Computed values

According to DFT (r2SCAN), a neutral vacant Ta site (Va<sub>Ta</sub>) in Ta<sub>2</sub>MnCo (space group P4/mmm) (32-atom cell, μ<sub>i</sub> = μ<sub>i</sub>(pure element)) has a formation enthalpy of 3.63 eV.
At the DFT (LDA) level, Zn<sub>5</sub>SSe<sub>2</sub>Te<sub>2</sub>(100) (space group I-4m2) (film 8.2 angstroms in thickness) shows an electron affinity of 3.83 eV.